Calculated properties

1. Sc2CdO4 (#62): an independent-particle absorption spectrum (r2SCAN, shifted to HSE06's gap) (remark: by direct transitions alone, 0.16 eV above the indirect gap) optical absorption edge taken at α = 1 μm⁻¹ 4.92 eV
2. zinc-blende GeSi: an independent-particle absorption spectrum (r2SCAN, shifted to G0W0's gap) (remark: by direct transitions alone, 1.39 eV above the indirect gap) optical absorption edge taken at α = 1 μm⁻¹ 2.65 eV
3. HgCdTe2 (P-4m2): r2SCAN+rVV10 with independent particles and HSE06's gap, where absorption reaches 1 per μm optical absorption edge taken at α = 1 μm⁻¹ 0.76 eV
4. VTaO4 (#109), gap: own, wavelength: 633, thickness: 200: r2SCAN+U+rVV10 with independent particles and r2SCAN+U+rVV10's gap, where absorption reaches 1 per μm (remark: by direct transitions alone, 0.12 eV above the indirect gap) optical absorption edge taken at α = 1 μm⁻¹ 1.35 eV
5. Cu2Sr3O6 (#65): r2SCAN with independent particles and HSE06's gap, where absorption reaches 1 per μm (remark: by direct transitions alone, 0.37 eV above the indirect gap) optical absorption edge taken at α = 1 μm⁻¹ 2.16 eV
6. CuO (#2), gap: own, wavelength: 589, thickness: 30: r2SCAN+U with independent particles and r2SCAN+U's gap, where absorption reaches 1 per μm (remark: by direct transitions alone, 0.24 eV above the indirect gap) optical absorption edge taken at α = 1 μm⁻¹ 1.79 eV
7. OsFeCa2O6 (#4), gap: own, wavelength: 589, thickness: 50: r2SCAN+U with independent particles and r2SCAN+U's gap, where absorption reaches 1 per μm (remark: by direct transitions alone, 0.09 eV above the indirect gap) optical absorption edge taken at α = 1 μm⁻¹ 1.31 eV
8. Ti4HgCa3O12 (#11), gap: own, wavelength: 589, thickness: 500: r2SCAN with independent particles and r2SCANh's gap, where absorption reaches 1 per μm optical absorption edge taken at α = 1 μm⁻¹ 3.77 eV
9. KB3S5 (P1), gap: G0W0, wavelength: 589, thickness: 500: r2SCAN+rVV10 with independent particles and G0W0's gap, where absorption reaches 1 per μm optical absorption edge taken at α = 1 μm⁻¹ 4.38 eV
10. Mg2AsI6F (#2): r2SCAN with independent particles and HSE06's gap, where absorption reaches 1 per μm (remark: by direct transitions alone, 0.04 eV above the indirect gap) optical absorption edge taken at α = 1 μm⁻¹ 3.25 eV
11. Nb2ZnTl4O8 (#12): r2SCAN with independent particles and HSE06's gap, where absorption reaches 1 per μm (remark: 0.33 eV above the gap) optical absorption edge taken at α = 1 μm⁻¹ 3.52 eV
12. NaDyS2 (R-3m): r2SCAN+rVV10 with independent particles and HSE06's gap, where absorption reaches 1 per μm (remark: by direct transitions alone, 0.90 eV above the indirect gap) optical absorption edge taken at α = 1 μm⁻¹ 4.06 eV
13. Ti4O5 (#87): r2SCAN+U with independent particles and r2SCAN+U's gap, where absorption reaches 1 per μm (remark: by direct transitions alone, 0.46 eV above the indirect gap) optical absorption edge taken at α = 1 μm⁻¹ 1.03 eV
14. TaZn2N3 (#44), gap: HSE06, wavelength: 589, thickness: 500: r2SCAN with independent particles and HSE06's gap, where absorption reaches 1 per μm (remark: by direct transitions alone, 0.12 eV above the indirect gap) optical absorption edge taken at α = 1 μm⁻¹ 3.38 eV
15. GeS (#63): r2SCAN+D4 with independent particles and HSE06's gap, where absorption reaches 1 per μm (remark: by direct transitions alone, 0.11 eV above the indirect gap) optical absorption edge taken at α = 1 μm⁻¹ 0.71 eV
16. TiPb2O4 (#135): r2SCAN with independent particles and HSE06's gap, where absorption reaches 1 per μm (remark: by direct transitions alone, 0.36 eV above the indirect gap) optical absorption edge taken at α = 1 μm⁻¹ 2.99 eV
17. Mo2Hg2O7 (#2): r2SCAN with independent particles and HSE06's gap, where absorption reaches 1 per μm (remark: by direct transitions alone, 0.13 eV above the indirect gap) optical absorption edge taken at α = 1 μm⁻¹ 3.18 eV
18. GaSe (Pnnm): r2SCAN with independent particles and HSE06's gap, where absorption reaches 1 per μm (remark: by direct transitions alone, 0.47 eV above the indirect gap) optical absorption edge taken at α = 1 μm⁻¹ 2.20 eV
19. W15Te6Se10S14 (#8): r2SCAN with independent particles and HSE06's gap, where absorption reaches 1 per μm (remark: by direct transitions alone, 1.18 eV above the indirect gap) optical absorption edge taken at α = 1 μm⁻¹ 2.12 eV
20. FeF4 (Fdd2), gap: HSE06, wavelength: 193, thickness: 500: r2SCAN+U with independent particles and HSE06's gap, where absorption reaches 1 per μm (remark: by direct transitions alone, 0.14 eV above the indirect gap) optical absorption edge taken at α = 1 μm⁻¹ 3.50 eV
21. ThBa10Te24 (#89): r2SCAN+rVV10 with independent particles and HSE06's gap, where absorption reaches 1 per μm (remark: by direct transitions alone, 1.03 eV above the indirect gap) optical absorption edge taken at α = 1 μm⁻¹ 1.85 eV
22. Mo2SiTeSe5 (#3): r2SCAN+rVV10 with independent particles and HSE06's gap, where absorption reaches 1 per μm optical absorption edge taken at α = 1 μm⁻¹ 1.79 eV
23. In4ZnLi2Se4S2 (#164): r2SCAN with independent particles and HSE06's gap, where absorption reaches 1 per μm optical absorption edge taken at α = 1 μm⁻¹ 1.66 eV
24. Cu3K3SeS2 (#63): r2SCAN+rVV10 with independent particles and HSE06's gap, where absorption reaches 1 per μm optical absorption edge taken at α = 1 μm⁻¹ 1.64 eV